Computed values

## K1 Sb1 Zn1 [P-6m2, no. 187], Li_Zn center, 1 of 8 replaced
r²SCAN+D3(BJ) results
substitutional energy: 0.00 eV

## Ag1 F6 Ti1 [P-1, no. 2]
SOGGA results
largest single-site spin moment (m_max): 0.589 μB

## Sc3Hf2ZrN6 [C2/m], neutral N vacancy (site 2 of 2), 36-atom cell, from the pure elements
SOGGA11 results
remark: doubtful: it includes the strain energy of another functional's geometry
defect formation enthalpy ΔHf: 3.65 eV

## Br1 F2 Rb1 [R-3m, no. 166], (11-20)-oriented surface, slab thickness = 4.6 Å
HSE06 hybrid DFT results
IP: 7.46 eV

## Ca2 Li3 Sc3 [Amm2, no. 38]
HSE06 hybrid DFT results
volume: 26.6 Å3/atom

## Ba4 Br1 F1 N2 [R-3m, no. 166], As_N center, 1 of 8 replaced
DFT (PBEsol) results
substitutional energy: -0.10 eV

## Nb1 Ni1 Ru2 [P4/mmm, no. 123], Ta_Nb center, 1 of 8 replaced
r2SCAN meta-GGA results
substitutional energy: -0.23 eV

## Cu1 Sb1 Sr1 [P63/mmc, no. 194], (11-20)-oriented surface, slab thickness = 4.5 Å
HSE06 hybrid DFT results
IP: 4.24 eV